DFT results

When the reaction Ru(EtCp)(NC4H4) → Ru(EtCp)* + NC4H4* (Ru(EtCp)(NC4H4) = (ethylcyclopentadienyl)(pyrrolyl)ruthenium) on clean (001) surface of C54-type TiSi2 (A = 1.57 nm², P = 10 Pa) is calculated with transition-state theory on rev-vdW-DF2//r2SCAN+rVV10 (remark: this method missed its lab check on sticking probabilities; a higher saddle may lie on the way; the adsorbed molecule has a nearly broken bond; the product can fall back, so it assumes a further step that takes 1 s; the slab has a lower form), the log10(r_net / s⁻¹) per site at 150 °C, competing reactions neglected is -2.4, the log10(r_net / s⁻¹) per site at 250 °C, competing reactions neglected is -1.9, the log10(r_net / s⁻¹) per site at 350 °C, competing reactions neglected is -1.5 and the log10(r_net / s⁻¹) per site at 450 °C, competing reactions neglected is -1.2.
We ran transition-state theory on HSE06-D3(BJ)//r2SCAN+rVV10 on the reaction C3H7Cl2Si* + H2O → C3H8Cl2OSi + H* at a full inhibitor layer of trichloro(propyl)silane (bound by Si(nPr)Cl3 + H* → SiC3H7Cl2* + HCl; 2.5 per nm²) on amorphous HfO2 with 6.7 OH per nm² (1.19 nm² cell, gas at 10 Pa) (remark: r2SCAN+rVV10 missed its lab check on layers' densities and losses; a higher saddle may lie on the way; a lower path may exist; one patch of a glass that a learned potential made; other bonds change too; the loss may only thin the layer; with estimated vibrations) and found that its log10(r_net / s⁻¹) per site at 150 °C, competing reactions neglected is -11.0, its log10(r_net / s⁻¹) per site at 250 °C, competing reactions neglected is -8.8, its log10(r_net / s⁻¹) per site at 350 °C, competing reactions neglected is -7.4 and its log10(r_net / s⁻¹) per site at 450 °C, competing reactions neglected is -6.3.
When the reaction [C6H4N3]* + MoO2Cl2 → Cl* + [C6H4N3]MoO2Cl at a full inhibitor layer of benzotriazole (bound by benzotriazole + OH* → C6H4N3* + H2O; 3.6 per nm²), less one molecule per cell, on amorphous Al2O3 with 7.2 OH per nm² (1.11 nm² cell, gas at 10 Pa) is calculated with transition-state theory on ωB97M-V//r2SCAN+rVV10 (remark: not checked against measurements; from a constrained structure, not a true saddle; one patch of a glass that a learned potential made; the slab has a lower form; with estimated vibrations), the log10(r_net / s⁻¹) per site at 250 °C, competing reactions neglected is -6.8, the log10(r_net / s⁻¹) per site at 400 °C, competing reactions neglected is -5.6 and the log10(r_net / s⁻¹) per site at 550 °C, competing reactions neglected is -4.8.
When the reaction N-H* + HfCp(NMe2)3 → N-Hf(C5H5)(NMe2)2* + HNMe2 (HfCp(NMe2)3 = (cyclopentadienyl)tris(dimethylamido)hafnium) at a full inhibitor layer of CF3COOH (bound by CF3COOH + NH2* → C2O2F3* + NH3; 3.4 per nm²), less one molecule per cell, on a-Si3N4 surface bearing 4.3 NH2 groups and 4.3 NH groups per nm² (A = 1.16 nm², P = 10 Pa) is calculated with transition-state theory on ωB97M-V//r2SCAN+rVV10 (remark: not checked against measurements; an unconfirmed saddle; its edge-sharing tetrahedra may be unusually reactive; one patch of a glass that a learned potential made; the slab has a lower form; with estimated vibrations), the log10(r_net / s⁻¹) per site at 150 °C, competing reactions neglected is -11.2, the log10(r_net / s⁻¹) per site at 250 °C, competing reactions neglected is -10.3 and the log10(r_net / s⁻¹) per site at 350 °C, competing reactions neglected is -9.7.
When the reaction RuO4 → RuO3* + O* at a full inhibitor layer of diethyl sulfide (bound by Et2S → C4H9S* + ½ H2; 2.7 per nm²), less one molecule per cell, on clean (111) facet of Cu (A = 1.48 nm², P = 10 Pa) is calculated with transition-state theory on optB88-vdW//r2SCAN+rVV10 (remark: not checked against measurements; the product can fall back, so it assumes a further step that takes 1 s; with estimated vibrations), the log10(r_net / s⁻¹) per site at 150 °C, competing reactions neglected is -6.4, the log10(r_net / s⁻¹) per site at 250 °C, competing reactions neglected is -5.0 and the log10(r_net / s⁻¹) per site at 350 °C, competing reactions neglected is -4.1.
When the reaction O-H* + Ru(dmpd)2 → O-Ru(dmpd)* + Hdmpd (Ru(dmpd)2 = bis(2,4-dimethylpentadienyl)ruthenium) on amorphous TiO2 film surface with an areal OH density of 4.1/nm² (A = 1.46 nm², P = 10 Pa) is calculated with transition-state theory on rev-vdW-DF2//r2SCAN+rVV10 (remark: this method missed its lab check on sticking probabilities; one patch of a glass that a learned potential made; the product can fall back, so it assumes a further step that takes 1 s), the log10(r_net / s⁻¹) per site at 150 °C, competing reactions neglected is -1.0, the log10(r_net / s⁻¹) per site at 250 °C, competing reactions neglected is 0.2, the log10(r_net / s⁻¹) per site at 350 °C, competing reactions neglected is 0.6 and the log10(r_net / s⁻¹) per site at 450 °C, competing reactions neglected is 0.4.
We ran transition-state theory on rev-vdW-DF2//r2SCAN+rVV10 on the reaction [C4H9S]* + Ru(PhEt)(Et-chd) → [C4H9S]Ru(PhEt)* + Et-chd (Ru(PhEt)(Et-chd) = (1-ethyl-1,4-cyclohexadiene)(ethylbenzene)ruthenium) at a full inhibitor layer of butanethiol (bound by BuSH → C4H9S* + ½ H2; 5.6 per nm²), less one molecule per cell, on pristine TiN(100) (A = 1.78 nm², P = 10 Pa) (remark: not checked against measurements; from a constrained structure, not a true saddle; its electronic state is in doubt; the final products' energy is unknown; the reference layer relaxed to a lower form; with estimated vibrations) and found that its log10(r_net / s⁻¹) per site at 150 °C, competing reactions neglected is -50.3, its log10(r_net / s⁻¹) per site at 250 °C, competing reactions neglected is -41.0 and its log10(r_net / s⁻¹) per site at 350 °C, competing reactions neglected is -34.6.
We ran transition-state theory on rev-vdW-DF2//r2SCAN+rVV10 on the reaction benzotriazole → C6H5N3* (with its ring open) on clean (0001) facet of Ru (A = 1.01 nm², P = 10 Pa) (remark: this method missed its lab check on sticking probabilities) and found that its log10(r_net / s⁻¹) per site at 150 °C, competing reactions neglected is 4.4, its log10(r_net / s⁻¹) per site at 250 °C, competing reactions neglected is 4.3, its log10(r_net / s⁻¹) per site at 350 °C, competing reactions neglected is 4.3 and its log10(r_net / s⁻¹) per site at 450 °C, competing reactions neglected is 4.3.
We ran transition-state theory on ωB97M-V//r2SCAN+rVV10 on the reaction O-H* + AlMe2(OiPr) → O-AlMe(OiPr)* + CH4 (AlMe2(OiPr) = isopropoxodimethylaluminium) at a full inhibitor layer of (dimethylamino)trimethylsilane (bound by SiMe3(NMe2) + H* → SiC3H9* + C2H7N; 2.8 per nm²) on amorphous SiO2 film surface with an areal OH density of 4.1/nm² (A = 1.45 nm², P = 10 Pa) (remark: not checked against measurements; one patch of a glass that a learned potential made; the slab has a lower form; with estimated vibrations) and found that its log10(r_net / s⁻¹) per site at 150 °C, competing reactions neglected is -6.2, its log10(r_net / s⁻¹) per site at 250 °C, competing reactions neglected is -5.8 and its log10(r_net / s⁻¹) per site at 350 °C, competing reactions neglected is -5.5.
We ran transition-state theory on rev-vdW-DF2//r2SCAN+rVV10 on the reaction tBuCOOH → C5H9O* + O* + H* (in which further bonds part too; tBuCOOH = pivalic acid) on clean (110) facet of Mo (A = 1.12 nm², P = 10 Pa) (remark: this method missed its lab check on sticking probabilities; other bonds change too) and found that its log10(r_net / s⁻¹) per site at 150 °C, competing reactions neglected is 4.4, its log10(r_net / s⁻¹) per site at 250 °C, competing reactions neglected is 4.4, its log10(r_net / s⁻¹) per site at 350 °C, competing reactions neglected is 4.3 and its log10(r_net / s⁻¹) per site at 450 °C, competing reactions neglected is 4.3.
When the reaction Mo(NtBu)2(NMe2)2 → Mo(NtBu)2(NMe2)* + NMe2* (Mo(NtBu)2(NMe2)2 = bis(tert-butylimido)bis(dimethylamido)molybdenum) at a full inhibitor layer of ethanol (bound by EtOH → C2H5O* + ½ H2; 6.7 per nm²), less one molecule per cell, on bare W(110) (1.48 nm² cell, gas at 10 Pa) is calculated with transition-state theory on r2SCAN+rVV10 (remark: not checked against measurements; a product has no bond to the surface, and might desorb; its electronic state is in doubt; the product can fall back, so it assumes a further step that takes 1 s; the reference layer relaxed to a lower form; with estimated vibrations), the log10(r_net / s⁻¹) per site at 150 °C, competing reactions neglected is -30.2, the log10(r_net / s⁻¹) per site at 250 °C, competing reactions neglected is -25.8 and the log10(r_net / s⁻¹) per site at 350 °C, competing reactions neglected is -24.0.
We ran transition-state theory on rev-vdW-DF2//r2SCAN+rVV10 on the reaction O-H* + Hf(NMe2)4 → O-Hf(NMe2)3* + HNMe2 (Hf(NMe2)4 = tetrakis(dimethylamido)hafnium) at a full inhibitor layer of aniline (bound by aniline + OH* → C6H6N* + H2O; 3.9 per nm²), less one molecule per cell, on amorphous Ta2O5 film surface with an areal OH density of 4.7/nm² (A = 1.27 nm², P = 10 Pa) (remark: not checked against measurements; from a constrained structure, not a true saddle; one patch of a glass that a learned potential made; the slab has a lower form; the top may be a constrained point on the way into the layer; with estimated vibrations) and found that its log10(r_net / s⁻¹) per site at 150 °C, competing reactions neglected is -3.6, its log10(r_net / s⁻¹) per site at 250 °C, competing reactions neglected is -4.2 and its log10(r_net / s⁻¹) per site at 350 °C, competing reactions neglected is -4.6.
When the reaction [C2H3O2]* + Ru(tmm)(CO)3 → [C2H3O2]Ru(tmm)(CO)2* + CO (Ru(tmm)(CO)3 = tricarbonyl(trimethylenemethane)ruthenium) at a full inhibitor layer of acetic acid (bound by AcOH + OH* → C2H3O2* + H2O; 5.7 per nm²) on native cobalt oxide, modelled as wurtzite CoO(0001) with 5.7 bridging OH/nm² (A = 1.40 nm², P = 10 Pa) is calculated with transition-state theory on optB88-vdW//r2SCAN+rVV10 (remark: not checked against measurements; an unconfirmed saddle; this method nearly closes the oxide's gap; with estimated vibrations), the log10(r_net / s⁻¹) per site at 150 °C, competing reactions neglected is -19.2, the log10(r_net / s⁻¹) per site at 250 °C, competing reactions neglected is -15.6 and the log10(r_net / s⁻¹) per site at 350 °C, competing reactions neglected is -13.2.
When the reaction Si-H* + Hacac → Si-acac* + H2 (Hacac = acetylacetone (enol)) on Si(100)-(2×1), with one H on each dimer atom (1.18 nm² cell, gas at 10 Pa) is calculated with transition-state theory on ωB97M-V//r2SCAN+rVV10 (remark: r2SCAN+rVV10 missed its lab check on sticking probabilities; a higher saddle may lie on the way), the log10(r_net / s⁻¹) per site at 150 °C, competing reactions neglected is -13.0, the log10(r_net / s⁻¹) per site at 250 °C, competing reactions neglected is -10.6, the log10(r_net / s⁻¹) per site at 350 °C, competing reactions neglected is -9.0 and the log10(r_net / s⁻¹) per site at 450 °C, competing reactions neglected is -7.8.